Calculated properties

Formula  System  Theory  Remark  Wave number (harmonic) [1/cm]
a-SiO₂ terminated by OH at an areal density of 4.1 nm⁻²  band of the bend of OH bonded to Si (mixed with the Si-O stretch of OH bonded to Si; one mode per cell) at the reacting site before the step O-H* + (O)2HfCl2* → (O)3HfCl* + HCl (earlier: HfCl4 binds at O-H and loses Cl as HCl, then the grafted group loses Cl as HCl to another O-H), cell area 1.5 nm²  rev-vdW-DF2  such values missed their lab check in r2SCAN+rVV10; one small patch, and a learned potential made the glass  884